r2SCAN+rVV10 gives amorphous Si₀.₅₈Nb₀.₃Zr₀.₀₇Ti₀.₀₅Ox (remark: a learned potential made the glass) a harmonic phonon specific heat at 500 K of 0.740 J g⁻¹ K⁻¹ and a harmonic phonon specific heat at 600 K of 0.780 J g⁻¹ K⁻¹.

r2SCAN+rVV10 gives amorphous Hf₀.₆Y₀.₄Ox (remark: a learned potential made the glass) a harmonic phonon specific heat at 500 K of 0.368 J g⁻¹ K⁻¹ and a harmonic phonon specific heat at 600 K of 0.379 J g⁻¹ K⁻¹.

r2SCAN predicts that amorphous nickel-aluminum (80 at.% Ni and 20 at.% Al) (remark: a learned potential made the glass; some cells are partly ordered) has a harmonic phonon specific heat at 500 K of 0.459 J g⁻¹ K⁻¹ and a harmonic phonon specific heat at 600 K of 0.465 J g⁻¹ K⁻¹.

r2SCAN predicts that amorphous Fe₀.₅₇B₀.₂₃Ta₀.₂ (remark: a learned potential made the glass) has a harmonic phonon specific heat at 100 K of 0.165 J g⁻¹ K⁻¹, a harmonic phonon specific heat at 150 K of 0.224 J g⁻¹ K⁻¹, a harmonic phonon specific heat at 200 K of 0.261 J g⁻¹ K⁻¹, a harmonic phonon specific heat at 250 K of 0.284 J g⁻¹ K⁻¹, a harmonic phonon specific heat at 300 K of 0.300 J g⁻¹ K⁻¹ and a harmonic phonon specific heat at 400 K of 0.319 J g⁻¹ K⁻¹.

r2SCAN+rVV10 predicts that amorphous Se₀.₆₃Ge₀.₁₈Sn₀.₁₃Sb₀.₀₆ (remark: a learned potential made the glass) has a harmonic phonon specific heat at 100 K of 0.208 J g⁻¹ K⁻¹, a harmonic phonon specific heat at 150 K of 0.245 J g⁻¹ K⁻¹, a harmonic phonon specific heat at 200 K of 0.263 J g⁻¹ K⁻¹, a harmonic phonon specific heat at 250 K of 0.272 J g⁻¹ K⁻¹, a harmonic phonon specific heat at 300 K of 0.278 J g⁻¹ K⁻¹ and a harmonic phonon specific heat at 400 K of 0.284 J g⁻¹ K⁻¹.

r2SCAN+rVV10 gives amorphous Hf₀.₅₂Sr₀.₁₉Si₀.₁₈Zr₀.₁₁Ox (remark: a learned potential made the glass) a harmonic phonon specific heat at 500 K of 0.401 J g⁻¹ K⁻¹ and a harmonic phonon specific heat at 600 K of 0.415 J g⁻¹ K⁻¹.

r2SCAN+rVV10 predicts that amorphous Te₀.₆₁Si₀.₂₂In₀.₁₇ (remark: a learned potential made the glass) has a harmonic phonon specific heat at 500 K of 0.236 J g⁻¹ K⁻¹ and a harmonic phonon specific heat at 600 K of 0.237 J g⁻¹ K⁻¹.

r2SCAN+rVV10 predicts that amorphous As14Te54S32 (remark: a learned potential made the glass) has a harmonic phonon specific heat at 500 K of 0.272 J g⁻¹ K⁻¹ and a harmonic phonon specific heat at 600 K of 0.274 J g⁻¹ K⁻¹.

r2SCAN+rVV10 gives amorphous Zn₀.₈Ga₀.₂Ox (remark: a learned potential made the glass) a harmonic phonon specific heat at 500 K of 0.569 J g⁻¹ K⁻¹ and a harmonic phonon specific heat at 600 K of 0.584 J g⁻¹ K⁻¹.

r2SCAN+rVV10 gives amorphous silicon lanthanum oxynitride (Si₀.₈₁La₀.₁₉O₁.₄₈₂N₀.₂₈₂) (remark: a learned potential made the glass) a harmonic phonon specific heat at 100 K of 0.211 J g⁻¹ K⁻¹, a harmonic phonon specific heat at 150 K of 0.322 J g⁻¹ K⁻¹, a harmonic phonon specific heat at 200 K of 0.415 J g⁻¹ K⁻¹, a harmonic phonon specific heat at 250 K of 0.493 J g⁻¹ K⁻¹, a harmonic phonon specific heat at 300 K of 0.557 J g⁻¹ K⁻¹ and a harmonic phonon specific heat at 400 K of 0.654 J g⁻¹ K⁻¹.

r2SCAN+rVV10 gives amorphous Si31As24Se45 (remark: a learned potential made the glass) a harmonic phonon specific heat at 500 K of 0.384 J g⁻¹ K⁻¹ and a harmonic phonon specific heat at 600 K of 0.389 J g⁻¹ K⁻¹.

r2SCAN+rVV10 predicts that amorphous AlYOx (Al:Y = 67:33) (remark: a learned potential made the glass) has a harmonic phonon specific heat at 100 K of 0.210 J g⁻¹ K⁻¹, a harmonic phonon specific heat at 150 K of 0.341 J g⁻¹ K⁻¹, a harmonic phonon specific heat at 200 K of 0.451 J g⁻¹ K⁻¹, a harmonic phonon specific heat at 250 K of 0.538 J g⁻¹ K⁻¹, a harmonic phonon specific heat at 300 K of 0.606 J g⁻¹ K⁻¹ and a harmonic phonon specific heat at 400 K of 0.696 J g⁻¹ K⁻¹.

r2SCAN+rVV10 gives amorphous silicon magnesium oxynitride (Si₀.₇₃Mg₀.₂₇O₀.₃₄₂N₀.₉₂₅) (remark: a learned potential made the glass) a harmonic phonon specific heat at 500 K of 0.988 J g⁻¹ K⁻¹ and a harmonic phonon specific heat at 600 K of 1.05 J g⁻¹ K⁻¹.

r2SCAN+rVV10 gives amorphous Hf₀.₄₂Si₀.₃₄Al₀.₂₄Ox (remark: a learned potential made the glass) a harmonic phonon specific heat at 100 K of 0.150 J g⁻¹ K⁻¹, a harmonic phonon specific heat at 150 K of 0.233 J g⁻¹ K⁻¹, a harmonic phonon specific heat at 200 K of 0.301 J g⁻¹ K⁻¹, a harmonic phonon specific heat at 250 K of 0.356 J g⁻¹ K⁻¹, a harmonic phonon specific heat at 300 K of 0.399 J g⁻¹ K⁻¹ and a harmonic phonon specific heat at 400 K of 0.460 J g⁻¹ K⁻¹.

r2SCAN+rVV10 gives amorphous hafnium yttrium aluminum oxynitride (Hf₀.₆Y₀.₂₂Al₀.₁₈O₁.₃₀₉N₀.₃₂₇) (remark: a learned potential made the glass) a harmonic phonon specific heat at 100 K of 0.130 J g⁻¹ K⁻¹, a harmonic phonon specific heat at 150 K of 0.194 J g⁻¹ K⁻¹, a harmonic phonon specific heat at 200 K of 0.246 J g⁻¹ K⁻¹, a harmonic phonon specific heat at 250 K of 0.284 J g⁻¹ K⁻¹, a harmonic phonon specific heat at 300 K of 0.313 J g⁻¹ K⁻¹ and a harmonic phonon specific heat at 400 K of 0.350 J g⁻¹ K⁻¹.

r2SCAN predicts that amorphous Fe64Co18B10Ta8 (remark: a learned potential made the glass) has a harmonic phonon specific heat at 500 K of 0.386 J g⁻¹ K⁻¹ and a harmonic phonon specific heat at 600 K of 0.391 J g⁻¹ K⁻¹.

r2SCAN+rVV10 gives amorphous Ta₀.₄₄Si₀.₃₇Hf₀.₁₉Ox (remark: a learned potential made the glass) a harmonic phonon specific heat at 100 K of 0.145 J g⁻¹ K⁻¹, a harmonic phonon specific heat at 150 K of 0.214 J g⁻¹ K⁻¹, a harmonic phonon specific heat at 200 K of 0.269 J g⁻¹ K⁻¹, a harmonic phonon specific heat at 250 K of 0.312 J g⁻¹ K⁻¹, a harmonic phonon specific heat at 300 K of 0.347 J g⁻¹ K⁻¹ and a harmonic phonon specific heat at 400 K of 0.395 J g⁻¹ K⁻¹.

r2SCAN+rVV10 predicts that amorphous Hf72Si28 oxide (remark: a learned potential made the glass) has a harmonic phonon specific heat at 500 K of 0.383 J g⁻¹ K⁻¹ and a harmonic phonon specific heat at 600 K of 0.399 J g⁻¹ K⁻¹.

r2SCAN+rVV10 predicts that amorphous Bi50Zr50 oxide (remark: a learned potential made the glass; the cells have voids) has a harmonic phonon specific heat at 500 K of 0.353 J g⁻¹ K⁻¹ and a harmonic phonon specific heat at 600 K of 0.362 J g⁻¹ K⁻¹.

r2SCAN predicts that amorphous Ca₀.₅₅Al₀.₄₅ (remark: a learned potential made the glass) has a harmonic phonon specific heat at 500 K of 0.714 J g⁻¹ K⁻¹ and a harmonic phonon specific heat at 600 K of 0.719 J g⁻¹ K⁻¹.

r2SCAN+rVV10 gives amorphous Si₀.₅₁B₀.₂₅Zn₀.₂₄Ox (remark: a learned potential made the glass; the cells have voids) a harmonic phonon specific heat at 100 K of 0.281 J g⁻¹ K⁻¹, a harmonic phonon specific heat at 150 K of 0.408 J g⁻¹ K⁻¹, a harmonic phonon specific heat at 200 K of 0.515 J g⁻¹ K⁻¹, a harmonic phonon specific heat at 250 K of 0.604 J g⁻¹ K⁻¹, a harmonic phonon specific heat at 300 K of 0.679 J g⁻¹ K⁻¹ and a harmonic phonon specific heat at 400 K of 0.795 J g⁻¹ K⁻¹.

r2SCAN+rVV10 predicts that amorphous zinc tin indium oxide (Sn/(Zn+Sn+In) = 0.26, In/(Zn+Sn+In) = 0.16) (remark: a learned potential made the glass) has a harmonic phonon specific heat at 500 K of 0.489 J g⁻¹ K⁻¹ and a harmonic phonon specific heat at 600 K of 0.503 J g⁻¹ K⁻¹.

r2SCAN+rVV10 predicts that amorphous Hf₀.₇₆Al₀.₁₆Ti₀.₀₈Ox (remark: a learned potential made the glass) has a harmonic phonon specific heat at 500 K of 0.368 J g⁻¹ K⁻¹ and a harmonic phonon specific heat at 600 K of 0.382 J g⁻¹ K⁻¹.

r2SCAN+rVV10 predicts that amorphous hafnium yttrium magnesium oxynitride (Hf₀.₆₂Y₀.₂Mg₀.₁₈O₁.₀₄₇N₀.₄₄₉) (remark: a learned potential made the glass) has a harmonic phonon specific heat at 100 K of 0.129 J g⁻¹ K⁻¹, a harmonic phonon specific heat at 150 K of 0.192 J g⁻¹ K⁻¹, a harmonic phonon specific heat at 200 K of 0.242 J g⁻¹ K⁻¹, a harmonic phonon specific heat at 250 K of 0.279 J g⁻¹ K⁻¹, a harmonic phonon specific heat at 300 K of 0.306 J g⁻¹ K⁻¹ and a harmonic phonon specific heat at 400 K of 0.339 J g⁻¹ K⁻¹.

r2SCAN+rVV10 gives amorphous Hf₀.₆₅Pb₀.₂₅Si₀.₁Ox (remark: a learned potential made the glass) a harmonic phonon specific heat at 100 K of 0.124 J g⁻¹ K⁻¹, a harmonic phonon specific heat at 150 K of 0.175 J g⁻¹ K⁻¹, a harmonic phonon specific heat at 200 K of 0.214 J g⁻¹ K⁻¹, a harmonic phonon specific heat at 250 K of 0.243 J g⁻¹ K⁻¹, a harmonic phonon specific heat at 300 K of 0.265 J g⁻¹ K⁻¹ and a harmonic phonon specific heat at 400 K of 0.293 J g⁻¹ K⁻¹.

r2SCAN+rVV10 gives amorphous Si13In10As6S71 (remark: a learned potential made the glass) a harmonic phonon specific heat at 500 K of 0.556 J g⁻¹ K⁻¹ and a harmonic phonon specific heat at 600 K of 0.565 J g⁻¹ K⁻¹.

r2SCAN gives amorphous Co65Fe25B10 (remark: a learned potential made the glass; some cells are partly ordered) a harmonic phonon specific heat at 500 K of 0.447 J g⁻¹ K⁻¹ and a harmonic phonon specific heat at 600 K of 0.453 J g⁻¹ K⁻¹.

r2SCAN+rVV10 gives amorphous Ti₀.₆₄Hf₀.₁₄Nb₀.₁₃Si₀.₀₉Ox (remark: a learned potential made the glass) a harmonic phonon specific heat at 500 K of 0.645 J g⁻¹ K⁻¹ and a harmonic phonon specific heat at 600 K of 0.671 J g⁻¹ K⁻¹.

r2SCAN+rVV10 predicts that amorphous zinc tin oxide (Sn/(Zn+Sn) = 0.4) (remark: a learned potential made the glass) has a harmonic phonon specific heat at 500 K of 0.497 J g⁻¹ K⁻¹ and a harmonic phonon specific heat at 600 K of 0.512 J g⁻¹ K⁻¹.

r2SCAN+rVV10 gives amorphous Te₀.₇₂Ge₀.₁₅Sb₀.₁₃ (remark: a learned potential made the glass) a harmonic phonon specific heat at 500 K of 0.208 J g⁻¹ K⁻¹ and a harmonic phonon specific heat at 600 K of 0.209 J g⁻¹ K⁻¹.

r2SCAN+rVV10 gives amorphous SiNH (atomic ratio Si:N:H = 54:25:21, 2.555 g/cm3) (remark: a learned potential made the glass) a harmonic phonon specific heat at 500 K of 1.01 J g⁻¹ K⁻¹ and a harmonic phonon specific heat at 600 K of 1.08 J g⁻¹ K⁻¹.

r2SCAN predicts that amorphous Co84Nb16 (remark: a learned potential made the glass; some cells are partly ordered) has a harmonic phonon specific heat at 500 K of 0.377 J g⁻¹ K⁻¹ and a harmonic phonon specific heat at 600 K of 0.380 J g⁻¹ K⁻¹.